RPBE on rescaled rev-vdW-DF2 geometries run on subsurface Si_i at the Al-terminated γ-TiAl(110) surface, indices of the four-atom cell, 1.5 Si atoms/nm², most stable site 2.15 to 5 Å deep (remark: the same calculation in rev-vdW-DF2 missed its lab check on pure metals; a whole plane shifted sideways, so it may depend on the slab's size; metastable, as a structure with a displaced host atom lies over 1 eV lower; reference state: metastable, as a structure with a displaced host atom lies lower) finished: ΔE vs. Si(ads) = 2.73 eV